compound; system; theory; remark; result
Mn in place of Cu at the θ-CuAl2(001) (Al-terminated)/TiN(001) coincidence interface; one solute atom per 0.72 nm², with TiN strained 0.3% and 0.3% to fit a 1:4 surface-cell match at 0° rotation; r2SCAN; "not checked against measurements; an idealized interface, with no sites tried inside the TiN"; free surface segregation energy, bulk CuAl2 substitutional site → CuAl2 fracture surface (negative when surface-bound) 0.19 eV
Co substituting for Cu at the coincidence interface of Al-terminated θ-CuAl2(001) with N-terminated WC-type TaN(0001); one solute atom per 1.08 nm², with TaN strained 0.1% and -3.7% to fit a 3:15 surface-cell match at 15° rotation; r2SCAN; "not checked against measurements; an idealized interface, with no sites tried inside the TaN; the fracture surfaces are metastable; the conductor would break within itself first"; free surface segregation energy, bulk CuAl2 substitutional site → CuAl2 fracture surface (negative when surface-bound) -0.09 eV
Ti substituting for Cu at the coincidence interface of Al-terminated θ-CuAl2(001) with Ti(0001); one solute atom per 1.08 nm², with Ti strained 0.1% and -3.6% to fit a 3:15 surface-cell match at 15° rotation; r2SCAN; "not checked against measurements; an idealized interface, with no sites tried inside the Ti; the partner has distorted; the host has moments that may be an artifact; the interface was relaxed in a higher electronic state; may depend strongly on the coverage; the conductor would break within itself first; the fracture surfaces are metastable"; surface segregation energy (bulk CuAl2 substitutional site → Ti fracture face, negative if segregation is favored) 0.12 eV